Simulation summary

Formula & Space group & System & Theory & Remark & Result \\
\hline
Ba3P4 & Fdd2 & (110) surface, ending in P over Ba, from the bulk band edges & HSE06 hybrid DFT & - & ionization potential 3.42 eV \\
V2O5 & Cmcm & Ti_V, in equilibrium with the phases into which the crystal would decompose & r2SCAN+rVV10 with HSE06 band edges & - & energy of formation for net charge +3 with the electron chemical potential at the VBM -2.38 eV; energy of formation for net charge +2 with the electron chemical potential at the VBM -1.90 eV; energy of formation for net charge +1 with the electron chemical potential at the VBM -0.23 eV; energy of formation for net charge 0 with the electron chemical potential at the VBM 2.30 eV; energy of formation for net charge -1 with the electron chemical potential at the VBM 4.09 eV \\
K2LiAlH6 & R-3m & Li_i, in equilibrium with the phases into which the crystal would decompose & r2SCAN with HSE06 band edges & - & energy of formation for net charge +1 with the electron chemical potential at the VBM -1.01 eV; energy of formation for net charge 0 with the electron chemical potential at the VBM 2.58 eV \\
Ba2Ge2Te5 & Pna21 & (100) facet, top layer 2 Te, then Ba & r2SCAN+rVV10 & - & isotropic surface stress f (tensile positive) 0.0 N/m \\
Ba4Ta2O9 & P63/m & F on O's site, site 6h at 0.47 0.05 0.25 & HSE06 hybrid DFT & - & trap level Et − Ev (+/0) 4.94 eV; trap depth Ec − Et (+/0) 0.65 eV; trap level Et − Ev (0/-) 5.06 eV; trap depth Ec − Et (0/-) 0.53 eV \\
SrCu2GeSe4 & Ama2 & La_Sr & DD-RSH-CAM & further charges may be stable & trap level Et − Ev (+/-) 2.13 eV; trap depth Ec − Et (+/-) 0.10 eV \\
TlOsO3 & R-3 & - & r2SCAN+rVV10 & - & volume 16.3 A^3/atom \\
K2Mn(SO4)2·2H2O & P-1 & (103) facet, top layer O4H, then OH & r2SCAN+U & - & specific surface energy 0.30 J/m² \\
Sr3MoN4 & C2/c & (100) facet, top layer N, then N and Sr & r2SCAN meta-GGA & - & mean surface energy γ 0.94 J/m²; energy of occupied surface states above the valence band maximum 0.47 eV; unoccupied surface-state depth (Ec − Ess) 0.50 eV; mean direction-averaged surface stress (tensile positive) -0.4 N/m \\
Bi3InMo2O12 & C2/c & Bi_In & HSE06 hybrid DFT & further charges may be stable & trap level Et − Ev (2+/0) 1.30 eV; trap depth Ec − Et (2+/0) 2.66 eV \\
TiO2 & - & interstitial fluorine diffusion, anatase, singly negative & r2SCAN meta-GGA & this method missed its lab check & three-dimensional diffusion barrier 0.16 eV \\
Au1−xRhx (x = 0.746) & Fm-3m & random solid solution & r2SCAN meta-GGA & - & mixing energy 134.9 meV atom⁻¹; symmetric Margules parameter W 0.712 eV per shared site; density 14.36 g/cc; deviation from Vegard's law, (V − V_Vegard)/V_Vegard 0.2 % \\
Sr5Ge2N6 & C2/c & C on N's site, site 8f at 0.22 0.07 0.44, in equilibrium with the phases into which the crystal would decompose & r2SCAN with HSE06 band edges & - & defect formation energy at mid-gap 3.88 eV \\
Hf2(CN2)N2 & P-3m1 & V_Hf, in equilibrium with the phases into which the crystal would decompose & r2SCAN with HSE06 band edges & - & energy of formation for net charge +2 with the electron chemical potential at the VBM 2.60 eV; energy of formation for net charge +1 with the electron chemical potential at the VBM 4.35 eV; energy of formation for net charge 0 with the electron chemical potential at the VBM 6.70 eV; energy of formation for net charge -1 with the electron chemical potential at the VBM 8.08 eV; energy of formation for net charge -3 with the electron chemical potential at the VBM 10.82 eV; energy of formation for net charge -4 with the electron chemical potential at the VBM 12.53 eV \\
ZnInGaO4 & R3m & interstitial O & r2SCAN with HSE06 band edges & - & no. of unpaired electrons for defect charge +1 1; no. of unpaired electrons for defect charge 0 0.00; no. of unpaired electrons for defect charge -2 0.00 \\
BaPd2S4 & P21/m & neutral V_S, site 2e at 0.8 0.25 0.51, S-rich & r2SCAN meta-GGA & - & E_f 0.90 eV \\